| Compound | Case | Method | Computed band-gap energy (at the transition state) [eV] |
|---|---|---|---|
| polar orthorhombic (Pca21) Hf0.5Zr0.5O2 with Zn on 3.12% of the cation sites and compensating vacancies on 1.56% of the O sites | (001) film at 0% biaxial strain, one quasi-random Zr16Hf15ZnO63 cell, lowest unconstrained path found for polarization reversal in 32 formula units | HSE06 on r²SCAN+rVV10 geometries | 5.5 |